Computed values

Ag1 Nb3 V5 (Imm2); PET-OMat-S (machine-learned potential); lowest optical phonon frequency at Γ (imaginary shown as negative) 86.58 cm⁻¹
PbBrCl (Cmmm), on the lattice of CaBrCl; r²SCAN; lowest optical phonon frequency at Γ (imaginary shown as negative) -62.89 cm⁻¹
Cu3 Ni1 V12 (I4/mmm); MACE-MPA-0 (machine-learned potential); lowest optical phonon frequency at Γ (imaginary shown as negative) -51.66 cm⁻¹
C₅H₅NTe₃ (P1̄); PET-OMat-S+D3(BJ) (machine-learned potential); lowest optical phonon frequency at Γ (imaginary shown as negative) 45.53 cm⁻¹
Nb2CrAg (P4/mmm); MACE-MPA-0 (machine-learned potential); lowest optical phonon frequency at Γ (imaginary shown as negative) 45.67 cm⁻¹
Ru8 W1 (I4/mmm); GGA-PBEsol; lowest optical phonon frequency at Γ (imaginary shown as negative) 122.7 cm⁻¹
Cl4 Cs1 H2 Rb1 (I422); MACE-MPA-0 (machine-learned potential); lowest optical phonon frequency at Γ (imaginary shown as negative) 32.44 cm⁻¹
Hf2 S1 Se5 Sn1 (P3m1); PET-OMAD-S+D3(BJ) (machine-learned potential); lowest optical phonon frequency at Γ (imaginary shown as negative) 25.49 cm⁻¹